Calculated properties

* Ta₄N₅ [I4/m], Ru_Ta center: optB86b-vdW on r2SCAN geometries (remark: not checked against measurements) Ru impurity formation energy, referenced to bulk Ru and bulk Ta 3.93 eV
* TaSi₂ [P6₂22], Cr_Ta center, chemical potentials bounded by the elemental phases or spontaneous vacancy formation, competing compounds not considered: optB86b-vdW on r2SCAN geometries (remark: not checked against measurements) heat of solution of bulk chromium at the Ta-rich limit 1.07 eV, heat of solution of bulk chromium at the Si-rich limit -0.30 eV